At the r²SCAN level, VNbSiGe (Pmm2) shows an average DOS within approximately ±0.2 eV of the Fermi level of 0.501 states/eV per atom, a ⟨vF⟩ of 4.639 10⁵ m/s, an unscreened plasma energy averaged over polarisation directions of 4.720 eV and a ρ0λ averaged over transport directions of 12.00 10⁻¹⁶ Ω m².
According to TASK, Pb4GeSn3 (Amm2, orthorhombic) has an average DOS within approximately ±0.2 eV of the Fermi level of 0.140 states/eV per atom.
At the HISS+SOC level, Ir2Rh (Immm, orthorhombic) shows an average DOS within approximately ±0.2 eV of the Fermi level of 0.635 states/eV per atom and a ⟨vF⟩ of 6.323 10⁵ m/s.
At the r2SCAN+rVV10 level, Mg2Y3Li (P4/mmm, tetragonal) shows an average DOS within approximately ±0.2 eV of the Fermi level of 1.145 states/eV per atom.
According to HSE, CaRh4P3 (P4/mmm, tetragonal) has an average DOS within approximately ±0.2 eV of the Fermi level of 0.264 states/eV per atom.
At the r²SCAN level, Cd3Pt4Hg (I4/mmm, tetragonal) (lattice fixed to that of Cd3Pt4Zn) shows an average DOS within approximately ±0.2 eV of the Fermi level of 0.224 states/eV per atom.
At the OFR2 level, TiNbIr6 (P4/mmm, tetragonal) shows an average DOS within approximately ±0.2 eV of the Fermi level of 0.507 states/eV per atom.
According to DFT-LDA, NbMo2Si6 (C222) has an average DOS within approximately ±0.2 eV of the Fermi level of 0.277 states/eV per atom.
According to HSE, Mo2IrZn (P4/mmm, tetragonal) has an average DOS within approximately ±0.2 eV of the Fermi level of 0.726 states/eV per atom and a ⟨vF⟩ of 4.526 10⁵ m/s.
At the r2SCAN+rVV10 level, ZrV3C4 (Pmm2) shows an average DOS within approximately ±0.2 eV of the Fermi level of 0.498 states/eV per atom.
According to SCAN+rVV10, Au2Te2Se (C2/m, monoclinic) has an average DOS within approximately ±0.2 eV of the Fermi level of 0.447 states/eV per atom.
According to MS-PBEl, Ag2ZnPbTe4 (I-42m, tetragonal) has an average DOS within approximately ±0.2 eV of the Fermi level of 0.321 states/eV per atom.
According to HSE, SrMgAu2Si2 (P-3m1) has an average DOS within approximately ±0.2 eV of the Fermi level of 0.302 states/eV per atom, a G_VRH of 43.08 GPa, a polycrystalline Young's modulus (Hill) of 109.3 GPa, an elastic constant C11 of 182.2 GPa, an elastic constant C12 of 64.91 GPa and an elastic constant C13 of 41.99 GPa.
According to rev-vdW-DF2, Cu2Al3 (I4/mmm, tetragonal) has an average DOS within approximately ±0.2 eV of the Fermi level of 0.339 states/eV per atom.
At the r²SCAN level, Ti2GeC MAX phase (P63/mmc) shows an average DOS within approximately ±0.2 eV of the Fermi level of 0.386 states/eV per atom.
According to GGA-PBEsol, BaSrCuAs2 (Cmc21, orthorhombic) ([001]–[010] shear strain: +3%) has an average DOS within approximately ±0.2 eV of the Fermi level of 0.610 states/eV per atom, an energy difference ΔE with respect to the unstrained lattice of 1.439 meV per atom and a shearing stress (τ) of 0.583 GPa.
At the r²SCAN level, TiNbAl4 (F-43m, cubic) shows an average DOS within approximately ±0.2 eV of the Fermi level of 0.443 states/eV per atom, an unscreened plasma energy averaged over polarisation directions of 3.694 eV and a ρ0λ averaged over transport directions of 17.02 10⁻¹⁶ Ω m².
According to AM05, Zr2TiCu (P4/mmm) (+2% biaxial strain in the (100) plane) has an average DOS within approximately ±0.2 eV of the Fermi level of 0.842 states/eV per atom and a ⟨vF⟩ of 2.746 10⁵ m/s.
At the TPSS level, TiNbTa4 (F-43m, cubic) (lattice fixed to that of TiNbCr4) shows an average DOS within approximately ±0.2 eV of the Fermi level of 0.856 states/eV per atom.
At the AM05 level, LaYAgZn (F-43m, cubic) shows an average DOS within approximately ±0.2 eV of the Fermi level of 1.083 states/eV per atom and a ⟨vF⟩ of 3.001 10⁵ m/s.
At the r²SCAN level, Cd3Pt4Li (I4/mmm, tetragonal) (lattice fixed to that of Cd3Pt4In) shows an average DOS within approximately ±0.2 eV of the Fermi level of 0.303 states/eV per atom.
At the vdW-DF level, Ta2SiC (R-3m, rhombohedral) shows an average DOS within approximately ±0.2 eV of the Fermi level of 0.654 states/eV per atom and a ⟨vF⟩ of 5.147 10⁵ m/s.
According to N12, MgRh5 (P-62m) has an average DOS within approximately ±0.2 eV of the Fermi level of 1.292 states/eV per atom.
At the HSE level, Nd2PtCu (Amm2) shows an average DOS within approximately ±0.2 eV of the Fermi level of 0.656 states/eV per atom, a spin polarization near EF of 8.10 % and a maximum local spin moment of 3.126 μB.